First-principles data

Task: estimate the HISS result for the oxygen vacancy near the interface between amorphous Al2O3 and SnO(001) (0.8 Å into the amorphous Al2O3 from interface 2, at a site bonded to 2 Al) (remark: one site in one model; a metastable level in HSE06; includes a wider rearrangement of the stack; not converged with the cell's size; a lower structure may be missing; the same calculation in HSE06 missed its lab check).
Answer: +2/+1 trap level above the SnO valence band edge 0.40 eV